Computed values

Formula & Symmetry & Method & Magnetic moment [μ_B/atom] \\
\hline
Ti$_{2}$Sr$_{2}$O$_{5}$ & P4/mmm, no. 123 & r2SCAN+U & 0.00 \\
FeB-type CuEu & - & r2SCAN & 3.68 \\
3R-silver nickelate & R$\bar{3}$m, no. 166 & r2SCAN+U & 0.25 \\
MoAlO$_{3}$ & P2$_{1}$/m, no. 11 & r2SCAN+U & 0.00 \\